DFT results

crystal	symmetry	system	theory	remark	result
reaction Ru(EtCp)(dmpd)* → Ru(cyclo[C(CH2CH3)CCHCHCH])(dmpd)* + H* on Ru(10-15) precovered with 5.9 O per nm²	-	1.69 nm² cell, dmpd: 2,4-dimethylpentadienyl	r2SCAN+rVV10//rev-vdW-DF2	the same calculation in rev-vdW-DF2 missed its lab check on clean surfaces' barriers; the layer rearranges into a higher form than its reference, and a lower one may exist; the search may have missed a lower arrangement of the layer	activation barrier from the adsorbed reactant 1.04 eV; energy of the transition state relative to the gas-phase reactant -2.43 eV
ZnTe (F-43m) with Sb on 3.12% of the Te sites (5.6×10²⁰ cm⁻³)	-	periodic array of neutral dopants, at the undoped r2SCAN+rVV10 lattice	DFT (r2SCAN)	not checked against measurements	change from spin-orbit coupling in the Fermi level's depth in the band (undoped host with as many holes in rigid bands) 0.132 eV
interstitial O at the metastable form of the Σ5 (310)[001] symmetric tilt grain boundary in θ-CuAl2	-	solute coverage of one atom per 0.91 nm²	RPBE	not checked against measurements; a lower structure may exist; the fracture surfaces are metastable	Rice-Wang change in the work of separation per solute atom (negative if embrittling) (solute at its most stable site on either fracture surface) -0.33 eV
non-crystalline In–Ga–Zn oxide with [In]:[Ga]:[Zn] = 1:1:4	-	Zn atom (bonded to 5 O; to 4 O without the defect; 2.74 Å from the defect) at interstitial H (charge -1; as H on metal; nearest metals Zn at 1.8 Å, Ga at 1.8 Å, Zn at 2.2 Å, Zn at 2.5 Å and Zn at 2.7 Å)	DFT (r2SCAN)	not checked against measurements; a learned potential made the glass; usually not the lowest form at this charge; without the cell's charged background, about 0.2 eV higher per unit of positive charge; with the core hole its sign may differ	initial-state Zn 1s binding-energy shift (relative to its element's mean in the defect-free film) -0.32 eV; initial-state Zn 1s binding-energy shift (relative to the same atom without the defect) -0.07 eV
P atom at a Σ9 [1-10] asymmetric tilt boundary with (111)/(-1-15) boundary planes in fcc Cu	-	solute coverage of one atom per 1.00 nm²	DFT (PBEsol)	the same calculation in r2SCAN missed its lab check	segregation energy from a substitutional site in bulk Cu (negative if bound) (most stable site) -0.47 eV
interstitial P in amorphous Ni<sub>50</sub>Zr<sub>50</sub>	-	atom relaxed after insertion at the largest voids, unweighted mean over sites	DFT (r2SCAN)	a learned potential made the glass	Bader charge of P (at rest) -1.40 e; Bader volume of P (at rest) 18.3 Å³; magnetic moment of P (at rest) 0 μB; distance from P to its nearest atom (at rest) 2.22 Å
amorphous GaZnO_x (Ga/Zn = 2/1)	-	Ga atom (bonded to 4 O; 2.34 Å from the defect) at interstitial H (charge -1; as H on metal; nearest metals Ga at 1.6 Å, Zn at 2.1 Å, Ga at 2.3 Å, Ga at 2.9 Å and Ga at 3.1 Å)	DFT (r2SCAN)	such values missed their lab check; a learned potential made the glass; usually not the lowest form at this charge; includes a lasting rearrangement of the glass	quadrupole coupling C_Q of ⁷¹Ga 22.9 MHz; field-gradient asymmetry η 0.28
wurtzite aluminum nitride	-	sulfur–calcium complex (S<sub>N</sub>–Ca<sub>Al</sub>), minimum-energy configuration at every charge state	DD-r2SCAN	the pair may not be bound; not checked against measurements	transition level above valence band (+2/+1) 0.73 eV; pressure coefficient of the transition level's height above the valence band (+2/+1) -4 meV/GPa; pressure coefficient of the transition level's depth below the conduction band (+2/+1) 48 meV/GPa
amorphous-phase La<sub>2</sub>Si<sub>2</sub>O<sub>7</sub>	-	reaction La-O + H2 → La-H + H-O of one molecule with one La-O bond, at one 2.36 Å bond picked for a low transition state and for a low product, with the attacked La bonded to 7 O, and the leaving O to 3 La at angles of 109° and 110° to the bond, before the molecule comes	r2SCAN+rVV10	a learned potential made the glass	Bader charge of the attacked La 2.18 e; Bader charge of the leaving O -1.33 e
Nb (niobium)	Im-3m	substitutional Cr on the Nb site at the 1/2⟨111⟩ edge dislocation, b = 1/2⟨111⟩, line direction ⟨112⟩, slip plane (110), defect spacing of 8.0 Å along the line	r2SCAN on PBEsol geometries	this method missed its lab check in other metals; relaxed with another moment than this method's	binding energy to the dislocation (positive if they attract) 0.45 eV
homogeneous gas reaction in which Ta(CH<sub>3</sub>)<sub>3</sub>Cl<sub>2</sub> and SiCl(CH<sub>3</sub>)<sub>3</sub> swap ligands to yield Ta(CH<sub>3</sub>)<sub>2</sub>Cl<sub>3</sub> and Si(CH<sub>3</sub>)<sub>4</sub>	-	-	transition-state theory with Eckart tunneling on PBE0-D3(BJ)//ωB97X-D3(BJ)	not checked against measurements	log10 of the rate constant in cm³ molecule⁻¹ s⁻¹ (100 °C, high-pressure limit) -39.4; log10 of the rate constant in cm³ molecule⁻¹ s⁻¹ (200 °C, high-pressure limit) -34.4; log10 of the rate constant in cm³ molecule⁻¹ s⁻¹ (300 °C, high-pressure limit) -31.2; log10 of the rate constant in cm³ molecule⁻¹ s⁻¹ (400 °C, high-pressure limit) -28.8
surface-fluorinated monoclinic HfO<sub>2</sub>(-111) (F areal density 18.3 nm⁻²)	-	one impact of a neutral 50 eV Kr atom, incidence normal to the surface, impact site 0.1 Å from the uppermost Hf atom, passing 0.54 Å from F sitting 1.8 Å above the top and 0.10 Å from Hf sitting at the top, target at 0 K, depths relative to the host's topmost atom, positive down	r2SCAN molecular dynamics	one trajectory, not a mean	gain in potential energy (at 43.8 fs) 19.24 eV; gain in potential energy (at 55 fs) 18.23 eV; gain in potential energy (at 102.1 fs) 27.14 eV; gain in potential energy (at 125.1 fs) 27.76 eV; gain in potential energy (at 144.7 fs) 27.54 eV; gain in potential energy (at 186 fs) 25.76 eV
Re (rhenium)	P6<sub>3</sub>/mmc	freestanding 1.25-nm-diameter nanowire oriented along the [0001] direction, 37 atoms/cell	DFT (r2SCAN)	-	density of states at the Fermi level 0.884 states/(eV atom)
baddeleyite (zirconia)	-	tantalum–calcium complex (Ta<sub>Zr</sub>–Ca<sub>Zr</sub>), minimum-energy configuration at every charge state	DFT (r2SCAN)	not checked against measurements	relaxation volume (charge -2, Fermi level at the valence band top) 6.0 Å³; relaxation volume (charge -2, Fermi level at the conduction band bottom) 5.7 Å³
intermediate of the gas-phase ligand exchange Ta((CH3)3CN)(N(CH3)2)3 + BH3 → TaH((CH3)3CN)(N(CH3)2)2 + BH2N(CH3)2	-	singlet spin state, old bonds retained alongside the new	r2SCAN-D4//ωB97X-D3(BJ)	not checked against measurements	enthalpy at 298 K relative to the separated reactants -195.4 kJ/mol
silicon-doped tetragonal-phase Hf<sub>0.75</sub>Zr<sub>0.25</sub>O<sub>2</sub> (P42/nmc), doping level 3.12% of cation sites	-	zero external stress, random alloy modelled by one Hf<sub>23</sub>Zr<sub>8</sub>SiO<sub>64</sub> SQS	DFT (PBEsol)	not checked against measurements	calculated band gap (counting any defect levels) 4.28 eV
BN (boron nitride)	F-43m	sulfur–oxygen complex (S<sub>N</sub>–O<sub>N</sub>), charge +1, spin 1/2, about Cs symmetry, nucleus: B with 4 N at 1.55 to 1.58 Å, 2.3 Å from the atom with the most spin, mean of 2 alike	hybrid DFT (HSE06)	this charge is never the stable one	quadrupole coupling eQVzz/h of ¹¹B -0.36 MHz; field-gradient asymmetry η 0.28; net spin on the atom (in its Voronoi cell) 0.024 electrons; net s spin on the atom (in its PAW sphere) 0.002 electrons; net p spin on the atom (in its PAW sphere) 0.004 electrons
amorphous In-Zn oxide (In:Zn = 1:3)	-	Zn atom (bonded to 4 O; 3.00 Å from the defect) at interstitial H (charge +1; as a hydroxyl; nearest metals Zn at 2.4 Å, Zn at 2.4 Å, Zn at 2.5 Å, Zn at 2.5 Å and In at 3.0 Å)	HSE06 on r2SCAN geometries	such values missed their lab check; a learned potential made the glass; includes a lasting rearrangement of the glass; the sign means little, as η is near 1	quadrupole coupling C_Q of ⁶⁷Zn -25.7 MHz
InGaZnO<sub>4</sub> with an amorphous structure	-	O atom (bonded to 3 In and 1 Zn; 3.35 Å from the defect) at an O vacancy (charge +2; the missing O was bonded to 2 In and 2 Ga; nearest metals In at 2.2 Å, Ga at 2.3 Å, Ga at 2.4 Å, In at 2.7 Å and Ga at 3.3 Å)	DFT (r2SCAN)	such values missed their lab check; a learned potential made the glass	quadrupole coupling C_Q of ¹⁷O -1.42 MHz; field-gradient asymmetry η 0.26
the aqueous cleavage of the Si-O bond of Si(OH)-O at a corner of the cube Si8O12, whose other corners bear H (a cluster model of SiO2) by F⁻	-	3 further explicit waters, etchant at 1 mol/L, associative path	ωB97M-V/SMD//B3LYP-D4	this method missed its lab check; the change with temperature is unreliable	Gibbs energy barrier at 80 °C (largest rise from the reactants or any minimum reached first) 74.2 kJ/mol; log10 of the Eyring rate per bond in s⁻¹ (80 °C, 1 mol/L of etchant) 1.9
Mo(110) bearing 0.5 ML O at threefold hollow sites in a (2×1) arrangement	-	band of the rock of CH3 bonded to N (mixed with the antisymmetric N-C stretch of CH3 bonded to N; the 4th highest in wavenumber of 4 such; one mode per cell) at the reacting site after the step SiMe3(NMe2) → SiMe3* + NMe2*, lateral cell size 1.1 nm²	r2SCAN+rVV10	not checked against measurements; the product may have lower forms	infrared intensity (per cell, field normal to the surface) 0.1 km/mol
regular Si–O bond near the SiO<sub>2</sub>/Si<sub>0.5</sub>Ge<sub>0.5</sub>(001) interface, with the Si<sub>0.5</sub>Ge<sub>0.5</sub> strained to Si	-	0.8 Å into the amorphous SiO2 from interface 1, total charge 0, reaction: among the atoms of Si-O + H2O, a step that breaks O-H and forms Si-O, Si-O and O-H	HISS	one path at one site in one model; not checked against measurements	reaction energy (final less initial state) 1.46 eV
Gd-doped monoclinic Hf<sub>0.75</sub>Zr<sub>0.25</sub>O<sub>2</sub> (P21/c) with Gd on 12.5% of cation sites and charge-compensating vacancies on 3.12% of O sites	-	zero external stress, random alloy modelled by one Hf<sub>21</sub>Zr<sub>7</sub>Gd<sub>4</sub>O<sub>62</sub> SQS	DFT-LDA	not checked against measurements	shortest edge of the pseudocubic cell 5.113 Å; middle edge of the pseudocubic cell 5.173 Å; longest edge of the pseudocubic cell 5.258 Å
Os (osmium)	P6<sub>3</sub>/mmc	substitutional lanthanum dopant (La<sub>Os</sub>)	RPBE on r2SCAN geometries	not checked against measurements; may not be converged with the cell's size	solution energy (against bulk La) 4.56 eV